| Compound | Case | Method | d<sub>min</sub>(H_molecule–Cu_surface) [Å] | Vertical position of the precursor's Hf atom relative to the topmost non-hydrogen atom of the unperturbed layer, positive above [Å] | Bader net charge of the adsorbate [e] |
|---|---|---|---|---|---|
| clean Cu(111) | (cyclopentadienyl)tris(dimethylamido)hafnium adsorbed on a full inhibitor layer of 2,2,6,6-tetramethyl-3,5-heptanedione (enol) (bound by Hthd → C11H19O2* + ½ H2; 1.3 per nm²), less one molecule per cell,, supercell area of 1.48 nm² | r2SCAN+rVV10 | 2.20 | -0.9 | -0.05 |